We ran r2SCAN meta-GGA on GaTi3 (I4/mmm) and found that its absorption cross section per unit volume of a small sphere in water from 400 to 700 nm is 13 μm²/μm³ and its absorption cross section per unit volume of a small sphere in water from 700 to 1350 nm is 4.4 μm²/μm³.